| Compound | System | Functional | Remark | Log10 of the rate constant of crossing the barrier in s⁻¹ (from the adsorbed state, 25 °C) | Log10 of the rate constant of crossing the barrier in s⁻¹ (from the adsorbed state, 250 °C) | Log10 of the rate constant of crossing the barrier in s⁻¹ (from the adsorbed state, 600 °C) |
|---|---|---|---|---|---|---|
| α-cristobalite SiO2(101) with 4.9 single silanols per nm² | etch step (*O)3SiF + HF(g) + NH3(g) → (*O)2SiF2 + *OH + NH3(g) (HF breaking the Si-O back bond, with NH3 as the proton's relay), 1.63 nm² cell | transition-state theory on ωB97M-V//r2SCAN+rVV10 | r2SCAN+rVV10 missed its lab check on barriers; the products lie above the transition state | -5.0 | 2.6 | 6.6 |